First-principles data

Al2BaSi3O4N4 in #36 by r2SCAN (remark: signs depend on the cell's orientation) => second-harmonic coefficient (d31) 1.10 pm/V, second-harmonic coefficient (d33) -0.77 pm/V, second-harmonic coefficient (d32) -0.33 pm/V
As2TeSe2 in R3m by r2SCAN (remark: signs depend on the cell's orientation) => second-harmonic coefficient (d22) 395 pm/V, second-harmonic coefficient (d33) 282 pm/V, second-harmonic coefficient (d31) 214 pm/V